crystal & case & method & remark & smallest bonded C–F distance [Å] & longest C-F bond distance [Å] & d(C–C) [Å] & height along the surface normal, measured from the adsorbate-free slab's topmost heavy atom [Å] \\
\hline
a-Si$_{3}$N$_{4}$ with 4.3 NH$_{2}$/nm² and 4.3 NH/nm² & C atom (in a molecule with no bond to the surface; bonded to 3 F and C; one of 2 alike) of intact adsorbed hexafluoroacetylacetone (enol), adsorbate coverage of 0.86 per nm² & r2SCAN+rVV10 & one small patch, and a learned potential made the glass; the surface is metastable, as it has a lower form; at best metastable, as a reacted form is lower & 1.33 & 1.35 & 1.54 & 1.3 \\
amorphous HfO$_{2}$ bearing 6.7 fluorine atoms per square nanometer & C atom (bonded to 3 F and C; one of 2 alike) of intact adsorbed hexafluoroacetylacetone (enol), adsorbate coverage of 0.84 per nm² & r2SCAN+rVV10 & one small patch, and a learned potential made the glass; the surface is metastable, as it has a lower form; a bond of the surface opens & 1.33 & 1.36 & 1.55 & -0.9 \\